DFT results

## HfI4 on the hydroxylated (0001) face of alpha-phase Al2O3 bearing 15.3 bridging OH nm⁻², molecularly adsorbed at 0.73 per nm²
HSE06-D3//r²SCAN+rVV10 results
remark: not checked against measurements
adsorption energy (negative if bound): -3.44 eV

## SiI4/Si(100)-(2×1)-H (one H bonded to each dimer atom), molecularly adsorbed at 0.85 per nm²
r²SCAN+rVV10 results
remark: not checked against measurements
adsorption energy (negative if bound): -0.45 eV

## Si2H6 adsorbate on the clean (111) surface of copper, molecularly adsorbed at 1.14 per nm²
r²SCAN+rVV10 results
remark: this method missed its lab check; partly dissociated, with a bond stretched by over 18%; at best metastable, as a reacted form is lower in r2SCAN+rVV10
adsorption energy (negative if bound): -1.49 eV

## H2 adsorbed on Mo(110) with an Br precoverage of 6.2 nm⁻², periodic surface cell of 1.12 square nanometres
optB88-vdW//rev-vdW-DF2 results
remark: the same calculation in rev-vdW-DF2 missed its lab check on clean surfaces
adsorption energy (negative if bound): -0.28 eV

## SiH2(NMe2)2 adsorbed on amorphous HfO2 with 6.7 OH per nm², molecularly adsorbed at 0.84 per nm²
r²SCAN+rVV10 results
remark: not checked against measurements; one small patch, and a learned potential made the glass
adsorption energy (negative if bound): -1.14 eV

## Ru(dmbd)(CO)3 adsorbed on Ru(10-11), dmbd: 2,3-dimethylbutadiene
RPBE//rev-vdW-DF2 results
remark: the same calculation in rev-vdW-DF2 missed its lab check; some starts fell apart, so it may be short-lived
adsorption energy (negative if bound): -1.48 eV
formation energy (against Ru(s), CH4(g), H2O(g) and H2(g)): 10.71 eV

## HBr adsorption on the bare alpha-quartz SiO2(0001) slab capped by siloxane bridges, molecularly adsorbed at 0.70 per nm²
ωB97M-V//r²SCAN+rVV10 results
remark: not checked against measurements
adsorption energy (negative if bound): -0.21 eV

## pyridine adsorbed on hydroxylated anatase TiO2(001), with 4.7 terminal OH per nm², molecularly adsorbed at 0.78 per nm²
ωB97M-V//r²SCAN+rVV10 results
remark: not checked against measurements; the real surface's reconstruction is left out
adsorption energy (negative if bound): -1.06 eV

## SiH2(NEt2)2 adsorbed on hydroxylated monoclinic ZrO2(-111), with 4.5 bridging OH per nm², molecularly adsorbed at 0.75 per nm²
ωB97M-V//r²SCAN+rVV10 results
remark: not checked against measurements; a bond of the surface opens
adsorption energy (negative if bound): -1.94 eV

## benzotriazole adsorbed on Si0.5Ge0.5(100)-(2×1), with one H on each dimer atom, coverage 0.82 per nm², intact
HSE06-D3//r²SCAN+rVV10 results
remark: not checked against measurements; one random arrangement of the alloy
adsorption energy (negative if bound): -0.54 eV

## O2 on beta-Si3N4 (0001) having 6.0 NH2/nm² plus 6.0 NH/nm², molecularly adsorbed at 0.67 per nm²
rev-vdW-DF2//r²SCAN+rVV10 results
remark: not checked against measurements
adsorption energy (negative if bound): -0.10 eV

## diethylzinc on clean Ti(0001), molecularly adsorbed at 0.84 per nm²
r²SCAN+rVV10 results
remark: this method missed its lab check; the slab's magnetism is unchecked; the slab's magnetism is probably much exaggerated; at best metastable, as a reacted form is lower in r2SCAN+rVV10
adsorption energy (negative if bound): -1.89 eV

## SiBr2I2(ads) on HfSi(210) (Si-term., b < c < a)
r²SCAN+rVV10//rev-vdW-DF2 results
remark: the same calculation in rev-vdW-DF2 missed its lab check; an adsorbate has partly split; some starts fell apart, so it may be short-lived
adsorption energy (negative if bound): -3.03 eV
formation energy (against HBr(g), SiH4(g), HI(g) and H2(g)): -5.96 eV

## SiMe3(NHSiMe3) adsorbed on a free monolayer of MoS2, molecularly adsorbed at 0.72 per nm²
r²SCAN+rVV10 results
remark: not checked against measurements
adsorption energy (negative if bound): -0.52 eV

## AsH3/Ge(100)-(2×1)-Cl (one Cl bonded to each dimer atom), molecularly adsorbed at 0.78 per nm²
rev-vdW-DF2//r²SCAN+rVV10 results
remark: not checked against measurements
adsorption energy (negative if bound): -0.14 eV